OFR2 gives a neutral Se vacancy (site 1 of 8) in TaNbW2Se8 in #156 (supercell size: 36 atoms) a density of states within about 0.4 eV of the Fermi level of 0.306 states/eV per atom. HSE12s gives the (110) surface of MoCu5 in P4/mmm (7.2 Å film) a density of states within about 0.2 eV of the Fermi level of 0.350 states/eV per atom. HSE06 predicts that a neutral H interstitial in Mg14YSc in P4/mmm (64-atom cell, from the pure elements) (remark: doubtful: it includes the strain energy of another functional's geometry) has a defect formation energy of -0.1 eV. r2SCAN gives an ultrathin sheet of Zr2TiS6 a lattice constant a of 3.613 Å, a lattice constant b of 18.74 Å and a height between the outermost atoms of 2.939 Å. r2SCAN gives the (10-10) surface of Mg3PdGa2Al3 in #189 (film thickness 17.8 Å) a surface energy of 1.1 J/m2. r2SCAN gives Re substituting for Ge in ZrGeO4 in I41/a (1 in 8) a net spin moment of the cell of 1 μB. PBEsol predicts that Sc6BiSb2Se3 in #12 has a volume of 22 Å³/atom. SevenNet-l3i5 (machine-learned potential) gives a neutral Pt antisite on the S site in Cs2Pt3S4 in #69 (36-atom cell, μi = μi(pure element)) a defect formation energy of 2.5 eV.